{"compound": "HfZrO4", "space_group": "Pc", "system": "W on Hf's site next to interstitial H, polar orthorhombic phase, Hf and Zr in alternate (001) planes, charge -1, spin 1, about C1 symmetry, nucleus: W with 1 H at 1.70 Å and 6 O at 2.05 to 2.20 Å, part of the defect and with the most spin", "method": "r2SCAN on HSE06 geometries", "remark": "transition-metal guests' couplings missed their lab check; the orbital term is left out, and may be large; the isotropic part lacks core polarization; in a test radical the isotropic part was over 25% off the all-electron value", "axial ¹⁸³W hyperfine coupling b (A∥ = a + 2b) [MHz]": 10.6}
{"compound": "baddeleyite-type HfO₂", "system": "complex formed by a Sn-on-Hf substitution and a W-on-Hf substitution, charge -1, spin 1/2, about C1 symmetry, nucleus: W with 7 O at 2.03 to 2.18 Å, part of the defect and with the most spin", "method": "HSE06 hybrid DFT", "remark": "transition-metal guests' couplings missed their lab check; this charge is never the stable one; may be spin-contaminated; the orbital term is left out, and may be large; the isotropic part lacks core polarization; in a test radical the isotropic part was over 25% off the all-electron value", "axial ¹⁸³W hyperfine coupling b (A∥ = a + 2b) [MHz]": 19.3}
{"compound": "monoclinic InGaZnO₄", "space_group": "P2/m, No. 10", "system": "complex formed by a Mg-on-Zn substitution and a W-on-In substitution, Ga and Zn ordered in rows, charge +1, spin 1, on the In site with 6 O at a mean 2.19 Å, about C1 symmetry, nucleus: W with 6 O at 2.02 to 2.12 Å, part of the defect and with the most spin", "method": "DD-PBE0 on HSE06 geometries", "remark": "transition-metal guests' couplings missed their lab check; sensitive to the k-mesh; rough, as it's sensitive to the k-mesh; the orbital term is left out, and may be large; the isotropic part lacks core polarization", "axial ¹⁸³W hyperfine coupling b (A∥ = a + 2b) [MHz]": 16.8}